At the r²SCAN level, Ni$_9$Ge$_2$Si (P4/mmm) shows a shear modulus μ of 104 GPa, an E of 271 GPa, a Poisson's coefficient ν of 0.30, a ρ$_{calc}$ of 8.98 g/cm^3, a hydrostatic bulk modulus of 223 GPa and a universal anisotropy index A^U of 0.33.
At the r²SCAN level, IrSn (P6/mmm) shows a product of resistivity and electron mean free path along the least favourable axis of 56.5 ×10⁻¹⁶ Ω m².
According to r²SCAN, Pd$_3$Cu$_2$As (Cmmm) has an absorption cross section per unit volume of a small sphere in water from 400 to 700 nm of 18 μm²/μm³ and an absorption cross section per unit volume of a small sphere in water from 700 to 1350 nm of 4.6 μm²/μm³.
At the HSE06 level, orthorhombic Ba$_2$SiO$_4$ shows a calculated smallest direct gap of 6.42 eV and a calculated electronic band gap E$_g$ with SOC included of 6.42 eV.
At the r²SCAN level, Cu$_8$SnS$_8$ (P$\bar{4}$m2) shows a shear modulus μ of 26.9 GPa, an E of 73.0 GPa, a Poisson's coefficient ν of 0.36, a ρ$_{calc}$ of 4.88 g/cm^3, a hydrostatic bulk modulus of 84.8 GPa and a universal anisotropy index A^U of 0.81.
At the r2SCAN+U+rVV10 level, Mn$_5$CrO$_{12}$ (C2/m) shows an elastic modulus c$_{11}$ of 349 GPa, an elastic modulus c$_{12}$ of 106 GPa, an elastic modulus c$_{13}$ of 19.8 GPa, an elastic modulus c$_{22}$ of 349 GPa, an elastic modulus c$_{23}$ of 19.9 GPa and an elastic modulus c$_{33}$ of 48.6 GPa.
At the r²SCAN level, Ti8PtCu3 (P4/mmm) shows a mean Bader atomic volume of titanium of 12.9 Å³, a mean Bader atomic volume of platinum of 22.0 Å³ and a mean Bader atomic volume of copper of 18.1 Å³.
According to r2SCAN+U+rVV10, Rb$_4$FeTeCl$_{12}$ (P4/mmm) has a charge-current spin polarization P$_j$ of 76 %.
At the r2SCAN+rVV10 shifted to the HSE06 gap level, KCeAgSe$_3$ (P2$_1$/m) shows an index of refraction at 37° to the a-axis for a wavelength of 589 nm of 2.69, a principal index of refraction at λ = 589 nm with vibration direction 52° from c of 3.22 and a n$_b$(589 nm) of 3.25.
According to r2SCAN+rVV10, Rb$_3$Tl$_3$CaBr$_8$ (R$\bar{3}$m) has a band center ε_4p − E$_{VBM}$ of occupied Br states of -1.36 eV.
At the r2SCAN+rVV10 level, CsCuMnSe$_2$ (Cmme) shows an electron effective mass along [010] of 0.54 m_0, an electron m* (∥ a) of 0.57 m_0 and an electron mass parallel to the c-axis of 0.63 m_0.
According to r²SCAN, ZrNb$_3$Fe$_8$ (R3m) has a normalized volume derivative of the magnetic moment, (V/M)(dM/dV) of 1.20 and a hydrostatic bulk modulus of 165 GPa.
According to r²SCAN, Cs2KAsO4 (P21/m) has a Pugh's ductility index (B/G) of 2.43, a compressional wave velocity of 3.27 km/s, a v$_t$ of 1.69 km/s, an average acoustic velocity of 1.89 km/s, a Debye temperature of 202 K and a minimum lattice thermal conductivity of 0.48 W/m·K.
According to r²SCAN, Ca$_2$PtIrO$_6$ (C2/m) has a magnitude of the Ir spin magnetic moment with spin-orbit coupling of 0.41 μB.
According to r²SCAN, CuZnP (C2) has an imaginary part of the interband dielectric function at 3 eV of 23 and an imaginary part of the interband dielectric function at 5 eV of 11.
According to r2SCAN + SOC, MoFe$_2$Ge$_3$ (Pmc2$_1$) has an orbital moment per Mo atom (M ∥ a) of -0.003 μB and an orbital moment μ$_L$ of Mo for b-axis magnetisation of -0.004 μB.
According to r²SCAN, ScPd6Ga (Cmmm) has a principal component of the electric field gradient at the scandium site of -1.22 ×10²¹ V/m², a η of the EFG at Sc of 0.78, a size of the Sc NMR quadrupolar coupling C$_Q$ of 6.50 MHz, a highest NQR transition frequency for Sc of 1.30 MHz, a principal component of the electric field gradient at the gallium site of 2.17 ×10²¹ V/m² and a η of the EFG at Ga of 0.95.
According to r2SCAN+U, ScCr(BO3)2 (R-3) has a band gap pressure coefficient of 6.4 meV/GPa, a calculated change in band gap per unit volumetric strain of -1.21 eV, a calculated a$_V$ (lowest direct gap) of -1.40 eV, a normalized volume derivative of the magnetic moment, (V/M)(dM/dV) of 0.14 and a hydrostatic bulk modulus of 187 GPa.
At the r²SCAN level, Rb$_2$U$_3$O$_8$(IO$_3$)$_4$ (P$\bar{1}$) shows a hole eff. mass (6° from a) of 22 m_0.
According to r²SCAN, SrIn$_3$ (Pmmn) has a Fermi-level density of states of 0.37 per eV per atom.
According to r²SCAN, BaPtAl$_2$ (R$\bar{3}$m) has a Ba 5d PDOS at E$_F$ (states/eV/Ba atom) of 0.83, a Pt 5d PDOS at E$_F$ (states/eV/Pt atom) of 0.20 and an Al 3p PDOS at E$_F$ (states/eV/Al atom) of 0.44.
According to r2SCAN+rVV10, KHgScBr$_6$ (P$\bar{3}$1c) has a size of the Sc NMR quadrupolar coupling C$_Q$ of 1.76 MHz, a highest NQR transition frequency for Sc of 0.377 MHz, a principal component of the electric field gradient at the bromine site of -15.7 ×10²¹ V/m², a η of the EFG at Br of 0.59, a size of the Br NMR quadrupolar coupling C$_Q$ of 117 MHz and a highest NQR transition frequency for Br of 61.8 MHz.
According to r²SCAN, Sc$_4$Pd$_5$Pt (C2/m) has a mean Bader atomic volume of scandium of 10.3 Å³, a mean Bader atomic volume of palladium of 21.0 Å³ and a mean Bader atomic volume of platinum of 23.6 Å³.
According to r²SCAN, Zr2Ta2Rh (I4/mmm) has an imaginary part of the interband dielectric function at 3 eV of 14 and an imaginary part of the interband dielectric function at 5 eV of 11.